Simulation summary

formula & space group & method & remark & energy relative to the P-43m structure [meV/atom] \\
\hline
tetragonal Zn3BeS4 & #121 & hybrid DFT (HSE06) & doubtful: it includes the strain energy of another functional's geometry & -9.10 \\